Calculated properties

T′-phase CuLa2O4, Se_O defect (4-fold site), 1-in-20 replacement
functional: r²SCAN
electronic DOS in a window of about ±0.4 eV centered on the Fermi energy: 0.279 states/eV per atom